Simulation summary

* Lu3SCl7 in P3m1: HSE06+D3 magnetization M 0.00 μB/atom
* In2Te2BrCl in Pm: derived from perturbation theory for the dielectric response (r2SCAN) difference between the in-plane principal refractive indices 0.262